Simulation summary

According to RPBE//r²SCAN+rVV10, the removal of one surface atom as SiI2(g) on initially clean Si(100)-p(2×2) with buckled dimers after adsorption of 1.7 I atoms per nm² (1.18 nm² cell) (remark: not checked against measurements; an upper bound) has a minimum removal energy over the sites sampled, any ligands coming from the surface of 4.34 eV.